Computed values

With SCAN+rVV10, we obtain for silicon dioxide (No. 20) a formation enthalpy of -3.1 eV atom⁻¹. In experiments on SiO2 (alpha quartz, P3121), the formation enthalpy is -910.7 kJ/mol (single crystal, 298.15 K).